a search for surface states (r2SCAN) predicts that CuBe2AlTe3Se (P1) (remark: may differ on a face or cut of like energy) has a calculated energy range of the band gap covered by surface states of 0.56 eV, a calculated extent of occupied surface states into the band gap of 0.00 eV and a calculated extent of unoccupied surface states into the band gap of 0.56 eV.
a search for surface states (r2SCAN+rVV10) predicts that BaAgTeF (P4/nmm) has a calculated energy range of the band gap covered by surface states of 0.33 eV, a calculated extent of occupied surface states into the band gap of 0.33 eV and a calculated extent of unoccupied surface states into the band gap of 0.00 eV.
a search for surface states (r2SCAN+rVV10) gives Ag2ZnBe3Al2Te8 (P1) (face: (1 0 0)) (remark: may differ on a face or cut of like energy) a calculated energy range of the band gap covered by surface states of 0.23 eV, a calculated extent of occupied surface states into the band gap of 0.00 eV and a calculated extent of unoccupied surface states into the band gap of 0.23 eV.
a search for surface states (r2SCAN) gives zinc blende AlP a calculated energy range of the band gap covered by surface states of 0.41 eV, a calculated extent of occupied surface states into the band gap of 0.00 eV and a calculated extent of unoccupied surface states into the band gap of 0.41 eV.
a search for surface states (r2SCAN) gives CaSi4O9 (P2_1) a calculated energy range of the band gap covered by surface states of 0.16 eV, a calculated extent of occupied surface states into the band gap of 0.14 eV and a calculated extent of unoccupied surface states into the band gap of 0.02 eV.
a search for surface states (r2SCAN) predicts that Mg4CdO5 (I4/m) (remark: may differ on a face or cut of like energy) has a calculated energy range of the band gap covered by surface states of 0.52 eV, a calculated extent of occupied surface states into the band gap of 0.00 eV and a calculated extent of unoccupied surface states into the band gap of 0.52 eV.
a search for surface states (r2SCAN) predicts that Ba2(AsO4)Cl (Pbcm) has a calculated energy range of the band gap covered by surface states of 0.19 eV, a calculated extent of occupied surface states into the band gap of 0.19 eV and a calculated extent of unoccupied surface states into the band gap of 0.00 eV.
a search for surface states (r2SCAN) gives Si2N2Te (Cmc2_1) a calculated energy range of the band gap covered by surface states of 0.26 eV, a calculated extent of occupied surface states into the band gap of 0.00 eV and a calculated extent of unoccupied surface states into the band gap of 0.26 eV.